{"formula": "melt-quenched amorphous InGaZnO4 (quench rate 270 K/ps)", "case": "Ga atom (bonded to 4 O; 3.00 Å from the defect) at interstitial H (charge -1; as H on metal; nearest metals Zn at 1.7 Å, In at 1.8 Å, Ga at 3.0 Å, Zn at 3.0 Å and Ga at 3.5 Å)", "xc": "HSE06 on r2SCAN geometries", "remark": "such values missed their lab check; a learned potential made the glass; usually not the lowest form at this charge", "NQCC C_Q for Ga-71 [MHz]": 12.6}